Simulation summary

* NaLiY₂Se₄ (No. 12): DFT-PBEsol (remark: without LO-TO splitting) highest zone-center phonon 240 cm⁻¹
* CuSnP₂ (No. 122): PET-OMAD-S (machine-learned potential) (remark: without LO-TO splitting) highest zone-center phonon 336 cm⁻¹
* CdHgZnTe₃ (No. 44): Stillinger-Weber (force field) (remark: without LO-TO splitting) highest zone-center phonon 258 cm⁻¹
* Ni2CuAl (Pmm2): EAM (force field) (remark: doubtful: it relaxed to a cell whose proportions differ from the given one's by over 8%; without LO-TO splitting) highest zone-center phonon 290 cm⁻¹
* ordered Ga₀.₂Al₀.₈As (No. 44): DFT-PBEsol (remark: without LO-TO splitting) highest zone-center phonon 361 cm⁻¹
* WMoN2 (P63/mmc): DFT-PBE (remark: without LO-TO splitting) highest zone-center phonon 613 cm⁻¹
* TiSiO4 (Cmmm): DFT-PBEsol (remark: without LO-TO splitting) highest zone-center phonon 849 cm⁻¹
* Ga2AsBi (P3m1): DFT-PBE (remark: without LO-TO splitting) highest zone-center phonon 233 cm⁻¹
* CaHfIrZn (No. 216): DFT-PBEsol (remark: without LO-TO splitting) highest zone-center phonon 257 cm⁻¹
* Ni2Cu2Al3 (C2/m): EAM (force field) (remark: without LO-TO splitting) highest zone-center phonon 287 cm⁻¹
* Cd3HgCl5Br3 (Cm): MACE-MPA-0+D3(BJ) (machine-learned potential) (remark: without LO-TO splitting) highest zone-center phonon 226 cm⁻¹
* ordered AlAs₀.₂₅Sb₀.₇₅ (No. 8): SevenNet-0 (machine-learned potential) (remark: without LO-TO splitting) highest zone-center phonon 306 cm⁻¹
* Sc₂InAlN₄ (No. 156): PET-OMAD-S+D3(BJ) (machine-learned potential) (remark: without LO-TO splitting) highest zone-center phonon 725 cm⁻¹
* InGa₃Se₂S₂ (No. 6): SevenNet-0+D3(BJ) (machine-learned potential) (remark: without LO-TO splitting) highest zone-center phonon 302 cm⁻¹
* Nb2SC (Imm2): PET-MAD-S 1.6 (machine-learned potential) (remark: without LO-TO splitting) highest zone-center phonon 527 cm⁻¹
* Cu2InAlO4 (C2/m): DFT-PBEsol (remark: without LO-TO splitting) highest zone-center phonon 709 cm⁻¹
* GaAlBi2 (P3m1): DFT-r2SCAN (remark: without LO-TO splitting) highest zone-center phonon 289 cm⁻¹
* AlGa₂As₃ (No. 36): DFT-PBEsol (remark: without LO-TO splitting) highest zone-center phonon 351 cm⁻¹
* MgSb₂ (No. 11): DFT-PBEsol (remark: without LO-TO splitting) highest zone-center phonon 251 cm⁻¹
* Hf4CN2 (I-4m2): PET-OMAD-S (machine-learned potential) (remark: without LO-TO splitting) highest zone-center phonon 592 cm⁻¹
* Mo₃SSe₄Te (No. 8): PET-OMat-S+D3(BJ) (machine-learned potential) (remark: without LO-TO splitting) highest zone-center phonon 398 cm⁻¹
* ordered Hg₀.₅Zn₀.₅S (No. 156): Stillinger-Weber (force field) (remark: without LO-TO splitting) highest zone-center phonon 449 cm⁻¹
* RuNiSi₂ (No. 4): MACE-MPA-0 (machine-learned potential) (remark: without LO-TO splitting) highest zone-center phonon 373 cm⁻¹
* PtCuAl3 (P3m1): DFT-PBE (remark: without LO-TO splitting) highest zone-center phonon 363 cm⁻¹